Task: estimate the r²SCAN with spin–orbit coupling result for holes in AgCdAlTe3 (space group Cm) (remark: The undoped crystal's own electrons and holes change the coefficient by 10 μV/K or more up to 10¹⁸ per cm³ at 900 K, and the second set's often at heavier doping and lower temperature too. Those values hang on the gap, and on giving electrons and holes the same relaxation time. r2SCAN usually makes a gap too narrow. HSE06 gives these bands a gap of 1.22 eV).
Answer: Seebeck coefficient at 900 K (doping 1e+18 per cm³) 560 μV/K, Seebeck coefficient at 900 K (doping 1e+19 per cm³) 435 μV/K, Seebeck coefficient at 900 K (doping 1e+20 per cm³) 241 μV/K and Seebeck coefficient at 900 K (doping 1e+21 per cm³) 72 μV/K

Task: estimate the HSE06 with spin–orbit coupling result for electrons in the conduction band of Bi2Sb2S3 (space group R-3m, #166).
Answer: Seebeck coefficient at 900 K (doping 1e+18 per cm³) -40 μV/K, Seebeck coefficient at 900 K (doping 1e+19 per cm³) -73 μV/K, Seebeck coefficient at 900 K (doping 1e+20 per cm³) -195 μV/K and Seebeck coefficient at 900 K (doping 1e+21 per cm³) -93 μV/K

Q: What does r²SCAN with spin–orbit coupling give for valence-band holes in Ho2O2Se (space group P-3m1, #164)?
A: The Seebeck coefficient at 900 K (doping 1e+18 per cm³) is 642 μV/K, the Seebeck coefficient at 900 K (doping 1e+19 per cm³) is 445 μV/K, the Seebeck coefficient at 900 K (doping 1e+20 per cm³) is 253 μV/K and the Seebeck coefficient at 900 K (doping 1e+21 per cm³) is 105 μV/K.

Task: estimate the HSE06 with spin–orbit coupling result for electrons in VOF3 (space group P21/c) (remark: The electrons are so heavy that they may hop rather than move in bands, which the calculation assumes).
Answer: Seebeck coefficient at 900 K (doping 1e+18 per cm³) -852 μV/K, Seebeck coefficient at 900 K (doping 1e+19 per cm³) -653 μV/K, Seebeck coefficient at 900 K (doping 1e+20 per cm³) -455 μV/K and Seebeck coefficient at 900 K (doping 1e+21 per cm³) -254 μV/K

Q: What does r²SCAN with spin–orbit coupling give for valence-band holes in MgBeSn2As4 (space group I-4, #82) (remark: The undoped crystal's own electrons and holes change the coefficient by 10 μV/K or more up to 10¹⁸ per cm³ at 900 K, and the second set's often at heavier doping and lower temperature too. Those values hang on the gap, and on giving electrons and holes the same relaxation time. r2SCAN usually makes a gap too narrow. HSE06 gives these bands a gap of 1.20 eV)?
A: The Seebeck coefficient at 900 K (doping 1e+18 per cm³) is 480 μV/K, the Seebeck coefficient at 900 K (doping 1e+19 per cm³) is 446 μV/K, the Seebeck coefficient at 900 K (doping 1e+20 per cm³) is 261 μV/K and the Seebeck coefficient at 900 K (doping 1e+21 per cm³) is 117 μV/K.

Q: What does HSE06 with spin–orbit coupling give for valence-band holes in Zn2GeSiAs4 (space group I-4, #82)?
A: The Seebeck coefficient at 900 K (doping 1e+18 per cm³) is 629 μV/K, the Seebeck coefficient at 900 K (doping 1e+19 per cm³) is 432 μV/K, the Seebeck coefficient at 900 K (doping 1e+20 per cm³) is 247 μV/K and the Seebeck coefficient at 900 K (doping 1e+21 per cm³) is 109 μV/K.

Task: estimate the r²SCAN with spin–orbit coupling result for electrons in the conduction band of YScO2Te (space group P2_1/m, #11).
Answer: Seebeck coefficient at 900 K (doping 1e+18 per cm³) -680 μV/K, Seebeck coefficient at 900 K (doping 1e+19 per cm³) -483 μV/K, Seebeck coefficient at 900 K (doping 1e+20 per cm³) -289 μV/K and Seebeck coefficient at 900 K (doping 1e+21 per cm³) -127 μV/K

Q: What does r²SCAN with spin–orbit coupling give for electrons in SmCuSn (space group P63mc) (remark: The undoped crystal's own electrons and holes change the coefficient by 10 μV/K or more up to 10²¹ per cm³ at 300 K, up to 10²¹ at 600 K and up to 10²¹ at 900 K, and the second set's often at heavier doping and lower temperature too. Those values hang on the overlap, and on giving electrons and holes the same relaxation time. r2SCAN can close a real gap. In the DFT code and without spin-orbit coupling, HSE06 gives these bands no gap)?
A: The Seebeck coefficient at 900 K (doping 1e+18 per cm³) is -33 μV/K, the Seebeck coefficient at 900 K (doping 1e+19 per cm³) is -33 μV/K, the Seebeck coefficient at 900 K (doping 1e+20 per cm³) is -36 μV/K and the Seebeck coefficient at 900 K (doping 1e+21 per cm³) is -45 μV/K.

Q: What does r²SCAN with spin–orbit coupling give for valence-band holes in SmAsO4 (space group I4_1/amd, #141)?
A: The Seebeck coefficient at 900 K (doping 1e+18 per cm³) is 877 μV/K, the Seebeck coefficient at 900 K (doping 1e+19 per cm³) is 678 μV/K, the Seebeck coefficient at 900 K (doping 1e+20 per cm³) is 480 μV/K and the Seebeck coefficient at 900 K (doping 1e+21 per cm³) is 282 μV/K.

Task: estimate the HSE06 with spin–orbit coupling result for electrons in the conduction band of YBi(BO3)2 (space group R-3, #148).
Answer: Seebeck coefficient at 900 K (doping 1e+18 per cm³) -784 μV/K, Seebeck coefficient at 900 K (doping 1e+19 per cm³) -586 μV/K, Seebeck coefficient at 900 K (doping 1e+20 per cm³) -387 μV/K and Seebeck coefficient at 900 K (doping 1e+21 per cm³) -190 μV/K

Q: What does HSE06 with spin–orbit coupling give for electrons in the conduction band of Hf3Pt4Bi2Sb2 (space group I-42m, #121)?
A: The Seebeck coefficient at 900 K (doping 1e+18 per cm³) is -309 μV/K, the Seebeck coefficient at 900 K (doping 1e+19 per cm³) is -305 μV/K and the Seebeck coefficient at 900 K (doping 1e+20 per cm³) is -142 μV/K.

Q: What does r²SCAN with spin–orbit coupling give for holes in cubic Ca2Sn (space group Fm-3m) (remark: The undoped crystal's own electrons and holes change the coefficient by 10 μV/K or more up to 10¹⁸ per cm³ at 600 K and up to 10²⁰ at 900 K, and the second set's often at heavier doping and lower temperature too. Those values, of which some even have their sign reversed, hang on the gap, and on giving electrons and holes the same relaxation time. r2SCAN usually makes a gap too narrow. HSE06 gives these bands a gap of 0.93 eV)?
A: The Seebeck coefficient at 900 K (doping 1e+18 per cm³) is -352 μV/K, the Seebeck coefficient at 900 K (doping 1e+19 per cm³) is 42 μV/K, the Seebeck coefficient at 900 K (doping 1e+20 per cm³) is 477 μV/K and the Seebeck coefficient at 900 K (doping 1e+21 per cm³) is 297 μV/K.

Task: estimate the HSE06 with spin–orbit coupling result for valence-band holes in Sc2GeO5 (space group C2/c, #15).
Answer: Seebeck coefficient at 900 K (doping 1e+18 per cm³) 781 μV/K, Seebeck coefficient at 900 K (doping 1e+19 per cm³) 583 μV/K, Seebeck coefficient at 900 K (doping 1e+20 per cm³) 384 μV/K and Seebeck coefficient at 900 K (doping 1e+21 per cm³) 183 μV/K

Q: What does HSE06 with spin–orbit coupling give for electrons in the conduction band of SnGeO3 (space group P2_1/c, #14)?
A: The Seebeck coefficient at 900 K (doping 1e+18 per cm³) is -575 μV/K, the Seebeck coefficient at 900 K (doping 1e+19 per cm³) is -378 μV/K, the Seebeck coefficient at 900 K (doping 1e+20 per cm³) is -191 μV/K and the Seebeck coefficient at 900 K (doping 1e+21 per cm³) is -68 μV/K.

Task: estimate the HSE06 with spin–orbit coupling result for electrons in the conduction band of SrInAlTe4 (space group P4/nbm, #125).
Answer: Seebeck coefficient at 900 K (doping 1e+18 per cm³) -492 μV/K, Seebeck coefficient at 900 K (doping 1e+19 per cm³) -300 μV/K and Seebeck coefficient at 900 K (doping 1e+20 per cm³) -148 μV/K

Q: What does r²SCAN with spin–orbit coupling give for electrons in the conduction band of Zr3AlC2 MAX phase (remark: The undoped crystal's own electrons and holes change the coefficient by 10 μV/K or more up to 10²¹ per cm³ at 300 K, up to 10²¹ at 600 K and up to 10²¹ at 900 K, and the second set's often at heavier doping and lower temperature too. Those values, of which some even have their sign reversed, hang on the overlap, and on giving electrons and holes the same relaxation time. r2SCAN can close a real gap. HSE06 gives these bands no gap)?
A: The Seebeck coefficient at 900 K (doping 1e+18 per cm³) is 14 μV/K, the Seebeck coefficient at 900 K (doping 1e+19 per cm³) is 14 μV/K, the Seebeck coefficient at 900 K (doping 1e+20 per cm³) is 14 μV/K and the Seebeck coefficient at 900 K (doping 1e+21 per cm³) is 11 μV/K.

Q: What does r²SCAN with spin–orbit coupling give for valence-band holes in CaMg2(SO4)3 (space group P6_3/m, #176) (remark: The holes are so heavy that they may hop rather than move in bands, which the calculation assumes)?
A: The Seebeck coefficient at 900 K (doping 1e+18 per cm³) is 913 μV/K, the Seebeck coefficient at 900 K (doping 1e+19 per cm³) is 714 μV/K, the Seebeck coefficient at 900 K (doping 1e+20 per cm³) is 516 μV/K and the Seebeck coefficient at 900 K (doping 1e+21 per cm³) is 318 μV/K.

Task: estimate the HSE06 with spin–orbit coupling result for electrons in the conduction band of ZrNb3O6 (space group R-3, #148).
Answer: Seebeck coefficient at 900 K (doping 1e+18 per cm³) -760 μV/K, Seebeck coefficient at 900 K (doping 1e+19 per cm³) -562 μV/K, Seebeck coefficient at 900 K (doping 1e+20 per cm³) -363 μV/K and Seebeck coefficient at 900 K (doping 1e+21 per cm³) -155 μV/K

Task: estimate the r²SCAN with spin–orbit coupling result for electrons in BaAgF5 (space group P-1) (remark: The undoped crystal's own electrons and holes change the coefficient by 10 μV/K or more up to 10¹⁹ per cm³ at 900 K, and the second set's often at heavier doping and lower temperature too. Those values hang on the gap, and on giving electrons and holes the same relaxation time. r2SCAN usually makes a gap too narrow. HSE06 gives these bands a gap of 2.98 eV; The electrons are so heavy that they may hop rather than move in bands, which the calculation assumes).
Answer: Seebeck coefficient at 900 K (doping 1e+18 per cm³) -226 μV/K, Seebeck coefficient at 900 K (doping 1e+19 per cm³) -630 μV/K, Seebeck coefficient at 900 K (doping 1e+20 per cm³) -442 μV/K and Seebeck coefficient at 900 K (doping 1e+21 per cm³) -241 μV/K

Task: estimate the r²SCAN with spin–orbit coupling result for electrons in Ba4As2S (space group I-42d).
Answer: Seebeck coefficient at 900 K (doping 1e+18 per cm³) -655 μV/K, Seebeck coefficient at 900 K (doping 1e+19 per cm³) -458 μV/K, Seebeck coefficient at 900 K (doping 1e+20 per cm³) -265 μV/K and Seebeck coefficient at 900 K (doping 1e+21 per cm³) -105 μV/K

Task: estimate the HSE06 with spin–orbit coupling result for electrons in the conduction band of alpha-NbO(PO4).
Answer: Seebeck coefficient at 900 K (doping 1e+18 per cm³) -842 μV/K, Seebeck coefficient at 900 K (doping 1e+19 per cm³) -643 μV/K, Seebeck coefficient at 900 K (doping 1e+20 per cm³) -445 μV/K and Seebeck coefficient at 900 K (doping 1e+21 per cm³) -251 μV/K

Q: What does r²SCAN with spin–orbit coupling give for valence-band holes in Bi2Ge3O9 (space group P6_3/m, #176)?
A: The Seebeck coefficient at 900 K (doping 1e+18 per cm³) is 702 μV/K, the Seebeck coefficient at 900 K (doping 1e+19 per cm³) is 504 μV/K, the Seebeck coefficient at 900 K (doping 1e+20 per cm³) is 308 μV/K and the Seebeck coefficient at 900 K (doping 1e+21 per cm³) is 127 μV/K.

Task: estimate the r²SCAN with spin–orbit coupling result for electrons in the conduction band of β1-K2ThF6 (remark: The electrons are so heavy that they may hop rather than move in bands, which the calculation assumes).
Answer: Seebeck coefficient at 900 K (doping 1e+18 per cm³) -858 μV/K, Seebeck coefficient at 900 K (doping 1e+19 per cm³) -659 μV/K, Seebeck coefficient at 900 K (doping 1e+20 per cm³) -461 μV/K and Seebeck coefficient at 900 K (doping 1e+21 per cm³) -263 μV/K

Q: What does HSE06 with spin–orbit coupling give for valence-band holes in Cs3CdBr5 (space group I4/mcm, #140) (remark: The holes are so heavy that they may hop rather than move in bands, which the calculation assumes)?
A: The Seebeck coefficient at 900 K (doping 1e+18 per cm³) is 779 μV/K, the Seebeck coefficient at 900 K (doping 1e+19 per cm³) is 580 μV/K, the Seebeck coefficient at 900 K (doping 1e+20 per cm³) is 381 μV/K and the Seebeck coefficient at 900 K (doping 1e+21 per cm³) is 176 μV/K.